Simulation summary

compound; symmetry; case; method; electron work function [eV]
Cu2SiTe3; No. 44; (1 0 1) facet, top layer 2 Cu, then Si; r²SCAN+rVV10; 4.8
La2IrGa10; No. 139; (0 0 1) facet, top layer La, then Ga; DFT-r2SCAN; 2.9
Pd4Sb; I4/m; (121) surface, ending in Pd4Sb over Pd4Sb; DFT-r2SCAN; 4.9
LaPtGa2Ge; No. 107; (1 1 2) facet, top layer Ge, then LaGa2; DFT-r2SCAN; 4.0
Mg2In; No. 189; (0001) facet, top layer Mg3In, then Mg3In2; DFT-r2SCAN; 3.4
BaHg; No. 221; (1 0 0) facet, top layer Ba, then Hg; DFT-r2SCAN; 2.6
ScMgGa2; No. 123; (0 0 1) facet, top layer ScMg, then 2 Ga; DFT-r2SCAN; 4.1
Gd5In3O; No. 140; (1 0 1) facet, top layer Gd, then InO; DFT-r2SCAN; 3.0
Ho5Ge3C; No. 193; (10-11) facet, top layer C, then Ho; DFT-r2SCAN; 2.6
V5CrSi2; No. 115; (1 1 0) facet, top layer half a plane of Si, then 2 V; DFT-r2SCAN; 4.5
rhombohedral Ni3S2; -; (11-20) facet, top layer half a plane of Ni, then 2 Ni; DFT-r2SCAN; 4.7
Zr6N; P-31m; (10-11) surface, ending in Zr over Zr, Zr and N; DFT-r2SCAN; 3.2
MnCu3; I4/mmm; (001) surface, ending in MnCu over 2 Cu; DFT-r2SCAN; 4.2
La2YHfAs4; No. 10; (0 0 1) facet, top layer half a plane of La, then 2 As; r²SCAN+rVV10; 2.3
C14 YMg2; P63/mmc; (10-10) surface, ending in Y2Mg over 2 Mg; DFT-r2SCAN; 3.4
Y3ScAg4; P4/mmm; (100) surface, ending in half a plane of Ag over Y3Sc; DFT-r2SCAN; 3.7